## Sb2SnTe4 (R-3m, No. 166), platinum dopant on an antimony site, 25% Pt substitution
HSE06 results
calculated HOMO-LUMO gap: 0.000 eV

## AlAs4In4Sb (I-4m2, No. 119), neutral antisite indium on the arsenic sublattice (next to 4 In), 30 atoms/cell
r2SCAN+rVV10 results
calculated HOMO-LUMO gap: 0.000 eV

## spinel Cu2GeO4, gallium dopant on a germanium site, 1-in-4 replacement
HSE06 results
remark: doubtful: the run may have ended in a false, metastable or unconverged electronic or spin state
calculated HOMO-LUMO gap: 0.000 eV
total spin magnetic moment of the cell: 0.000 μ_B
largest local magnetic moment (spin contribution): 0.714 μ_B

## W3Se2Te4 (P3m1), In substituting for W (site 2 of 3), 1 in 12
LDA results
calculated HOMO-LUMO gap: 0.000 eV

## Ba2In2O5 (P4/mmm), Cd substituting for In, 1 in 8
HSE06 results
calculated HOMO-LUMO gap: 0.000 eV

## CdK2Sn (Cmcm, No. 63)
AM05 results
calculated HOMO-LUMO gap: 0.048 eV

## At4MgSn, neutral astatine-site vacancy (next to 1 Mg and 2 Sn) in a sheet, 36 atoms/cell
HISS results
calculated HOMO-LUMO gap: 1.054 eV
total spin magnetic moment of the cell: 1 μ_B
largest local magnetic moment (spin contribution): 0.239 μ_B

## Al5As3In2P4 (R3m, No. 160), neutral antisite aluminum on the arsenic sublattice (site 3 of 3), 42 atoms/cell
HSE06 results
calculated HOMO-LUMO gap: 0.000 eV

## Cu2InS4Tl (I-4, No. 82), tin dopant on a thallium site, 1-in-4 replacement
LDA results
calculated HOMO-LUMO gap: 0.000 eV

## In3SbTe6 (P21/m, No. 11), tin dopant on an antimony site, 1-in-4 replacement
LDA results
calculated HOMO-LUMO gap: 0.000 eV

## O4Sn2Ti (P42/mbc, No. 135), hydrogen dopant on an oxygen site (next to 1 Sn and 2 Ti), 1-in-16 replacement
ωB97X results
calculated HOMO-LUMO gap: 6.550 eV
total spin magnetic moment of the cell: 1 μ_B
largest local magnetic moment (spin contribution): 0.451 μ_B

## silver aluminium sulfide (P3m1, No. 156), germanium dopant on an aluminum site, 25% Ge substitution
HSE06 results
calculated HOMO-LUMO gap: 0.000 eV

## Mg3O11Ta6 (P-3m1, No. 164), bromine dopant on an oxygen site (next to 4 Ta), 1-in-22 replacement
r2SCAN results
calculated HOMO-LUMO gap: 0.000 eV

## AuLiP2 (C2/m, No. 12), cadmium dopant on a gold site, 1-in-12 replacement
LDA results
calculated HOMO-LUMO gap: 0.000 eV

## Cd2S3Se3Zn4 (Pm, No. 6), antimony dopant on a selenium site (site 2 of 3), 1-in-6 replacement
HSE06 results
calculated HOMO-LUMO gap: 0.000 eV

## galena (lead(II) sulfide), rhenium dopant on a lead site, 1-in-16 replacement
HSE06 results
calculated HOMO-LUMO gap: 0.000 eV
largest local magnetic moment (spin contribution): 2.681 μ_B

## CuAlSTe (I212121), Co substituting for Al, 1 in 8
PBEsol results
remark: doubtful: the moment doesn't fit the electron count, so bands are partly filled on this k-mesh
calculated HOMO-LUMO gap: 0.000 eV

## CdHg2Te3 (Pm, No. 6), thallium dopant on a mercury site (site 3 of 4), 1-in-8 replacement
HSE06 results
calculated HOMO-LUMO gap: 0.000 eV

## Se3V2, neutral selenium-site vacancy (site 3 of 3) in a sheet, 30 atoms/cell
r2SCAN+SOC results
calculated HOMO-LUMO gap: 0.000 eV

## Ge2SiSn (Pm, No. 6), neutral antisite germanium on the silicon sublattice (next to 4 Ge), 32 atoms/cell
HSE06 results
calculated HOMO-LUMO gap: 0.072 eV

## F5O2Pb2V (P-1, No. 2), silver dopant on a lead site (site 1 of 2), 1-in-8 replacement
HISS results
calculated HOMO-LUMO gap: 2.509 eV
total spin magnetic moment of the cell: 1 μ_B
largest local magnetic moment (spin contribution): 0.662 μ_B

## Al3In2PSb4 (Imm2, No. 44), germanium dopant on an antimony site (site 2 of 4), 1-in-20 replacement
LDA results
calculated HOMO-LUMO gap: 0.000 eV

## TaVO5 (Pnma), Ge substituting for O (site 3 of 4), 1 in 20
LDA+U results
calculated HOMO-LUMO gap: 0.775 eV

## CGe6Si7 (R3, No. 146), neutral oxygen in an interstitial position, 28 atoms/cell
HSE06 results
calculated HOMO-LUMO gap: 1.168 eV

## Ga2Se3 (I41md), neutral Se-on-Ga antisite, 40-atom cell
SOGGA results
calculated HOMO-LUMO gap: 0.427 eV

## STe3Zn4 (P3m1, No. 156), bismuth dopant on a tellurium site (site 2 of 3), 1-in-12 replacement
AM05 results
remark: doubtful: the moment doesn't fit the electron count, so bands are partly filled on this k-mesh
calculated HOMO-LUMO gap: 0.000 eV

## InGa4Al2As7 (R3m), neutral As vacancy (site 3 of 7), 42-atom cell
r2SCAN results
remark: doubtful: the moment doesn't fit the electron count, so bands are partly filled on this k-mesh
calculated HOMO-LUMO gap: 0.000 eV

## I2OTa, neutral tantalum-site vacancy in a sheet, 32 atoms/cell
LDA results
calculated HOMO-LUMO gap: 0.000 eV

## As2Ca (Pnma, No. 62), tellurium dopant on an arsenic site (7-fold site), 1-in-16 replacement
HSE06 results
calculated HOMO-LUMO gap: 0.000 eV

## Mg4NiO5 (C2/m, No. 12), iron dopant on a nickel site, 1-in-5 replacement
HSE06 results
calculated HOMO-LUMO gap: 3.308 eV
total spin magnetic moment of the cell: 12 μ_B
largest local magnetic moment (spin contribution): 3.642 μ_B

## As2Ga7P3Sb2 (P1, No. 1), neutral antimony-site vacancy (site 2 of 2), 28 atoms/cell
MS-PBEl results
calculated HOMO-LUMO gap: 0.000 eV

## AsIn4Sb3 (Pm, No. 6)
r2SCAN results
calculated HOMO-LUMO gap: 0.000 eV